DFT results

## Fe2OS in R3m, rhombohedral
SCAN results
⟨v_F⟩: 1.478 10⁵ m/s
largest atomic spin magnetic moment: 3.348 Bohr magnetons

## Ta2SiGe in Pmmm, orthorhombic, same cell size and shape as Hf2SiGe
PW91 results
remark: doubtful
⟨v_F⟩: 6.269 10⁵ m/s

## Pd-Ir compound Pd3Ir in Pm-3m, cubic
PW91 results
remark: doubtful
⟨v_F⟩: 3.125 10⁵ m/s

## CdTiSb2 (cadmium titanium antimonide) in P3m1, trigonal, same cell size and shape as CdZrSb2
PBE results
⟨v_F⟩: 2.159 10⁵ m/s

## TaN (tantalum nitride) in P6_3mc, hexagonal
r2SCAN+SOC results
remark: doubtful
⟨v_F⟩: 2.750 10⁵ m/s

## Ga-Pb compound GaPb3 in Fm-3m, cubic
PBEsol results
remark: doubtful
⟨v_F⟩: 9.563 10⁵ m/s

## HfSi (hafnium silicide) in Cmmm, orthorhombic, same cell size and shape as TiSi
LAK results
⟨v_F⟩: 7.123 10⁵ m/s

## MnFeNi in Imm2, -2.4% biaxial strain in the (001) plane
vdW-DF-cx results
remark: doubtful
⟨v_F⟩: 2.216 10⁵ m/s

## In2NAs in P3m1, trigonal
PBEsol results
remark: doubtful
⟨v_F⟩: 3.579 10⁵ m/s

## SnGe (tin germanide) in P6_3/mmc, hexagonal
r²SCAN results
remark: doubtful
⟨v_F⟩: 10.12 10⁵ m/s
ΔE relative to I-4m2: 23.76 meV atom⁻¹

## SbNbCSn in P3m1, at 0.5 GPa
optB86b-vdW results
⟨v_F⟩: 3.689 10⁵ m/s

## 4H-Ag in P6_3/mmc, hexagonal, P63/mmc symmetry prior to optimization
rSCAN results
remark: doubtful
⟨v_F⟩: 14.49 10⁵ m/s

## SrGaSi2 (strontium gallium silicide) in P4/mmm, tetragonal, P = 0.5 GPa
revPBE results
remark: doubtful
⟨v_F⟩: 6.109 10⁵ m/s

## Ag2CuAl in P3m1, +1.6% uniaxial strain along [11-20], other dimensions held
PBEsol results
remark: doubtful
⟨v_F⟩: 9.112 10⁵ m/s

## Pt-Fe compound Pt3Fe in Pm-3m, cubic, same cell size and shape as Ni3Fe
LDA results
remark: doubtful
⟨v_F⟩: 3.594 10⁵ m/s
DOS spin polarization near E_F: -9.90 %

## Cu-Au compound CuAu in P4/mmm, tetragonal, same cell size and shape as CuIn
PBE results
remark: doubtful
⟨v_F⟩: 9.095 10⁵ m/s